- ZrMgO3 [R3c, rhombohedral]: r2SCAN shifted to the HSE06 gap refractive index n (λ → ∞) 1.94, electronic contribution to the dielectric constant 3.75, RI at 589 nm 1.97, long-wavelength Δn 0.053, 589 nm birefringence 0.057, reciprocal dispersive power 44
- ReAlGe [I4mm]: r2SCAN shifted to the HSE06 gap+SOC refractive index n (λ → ∞) 4.28, electronic contribution to the dielectric constant 18.3, RI at 589 nm 4.68, long-wavelength Δn 0.178, 589 nm birefringence 0.809, optical absorption edge at 1 μm⁻¹ (direct transitions only) 0.91 eV
- Ta2Si2O8(SO4) [Cc]: r2SCAN shifted to the HSE06 gap refractive index n (λ → ∞) 1.71, electronic contribution to the dielectric constant 2.91, RI at 589 nm 1.73, long-wavelength Δn 0.034, 589 nm birefringence 0.038, reciprocal dispersive power 39
- W2YbLiO8 [P2/c, monoclinic]: r2SCAN shifted to the HSE06 gap refractive index n (λ → ∞) 1.94, electronic contribution to the dielectric constant 3.76, RI at 589 nm 1.96, long-wavelength Δn 0.084, 589 nm birefringence 0.089, reciprocal dispersive power 54
- C10H18O10Sr [P-1, triclinic]: r2SCAN+rVV10 shifted to the HSE06 gap refractive index n (λ → ∞) 1.56, electronic contribution to the dielectric constant 2.44, RI at 589 nm 1.57, long-wavelength Δn 0.077, 589 nm birefringence 0.081, reciprocal dispersive power 67
- Bi2SnPbRb2 [P3m1, trigonal]: r2SCAN+rVV10 shifted to the HSE06 gap refractive index n (λ → ∞) 3.93, electronic contribution to the dielectric constant 15.4, RI at 589 nm 3.83, long-wavelength Δn 0.623, 589 nm birefringence 1.228, optical absorption edge at 1 μm⁻¹ (direct transitions only) 0.37 eV
- FeAg3F8 [P1, triclinic]: r2SCAN+U shifted to the HSE06 gap refractive index n (λ → ∞) 2.48, electronic contribution to the dielectric constant 6.14, RI at 589 nm 0.99, long-wavelength Δn 1.126, 589 nm birefringence 1.070, optical absorption edge at 1 μm⁻¹ (direct transitions only) 1.07 eV
- TcAgH2F8 [P-1, triclinic]: r2SCAN+rVV10 shifted to the HSE06 gap refractive index n (λ → ∞) 1.68, electronic contribution to the dielectric constant 2.83, RI at 589 nm 2.24, long-wavelength Δn 0.143, 589 nm birefringence 0.876, optical absorption edge at 1 μm⁻¹ (direct transitions only) 2.08 eV